| Compound | Symmetry | Method | Result |
|---|---|---|---|
| LaBrI$_{2}$ | P2$_{1}$/m | DFT-r2SCAN | static dielectric constant ε$_{0}$ 10.3 |
| Ti$_{6}$Zn$_{2}$C | P4/mmm | DFT-HSE06 | elastic tensor component C$_{33}$ 222.6 GPa; elastic tensor component C$_{44}$ 103.7 GPa; Poisson's ratio (Hill) 0.214; v$_{L}$ (polycrystal) 7.164 km s⁻¹; transverse elastic wave velocity in the polycrystal 4.322 km s⁻¹; θ$_{D}$^el 575.9 K |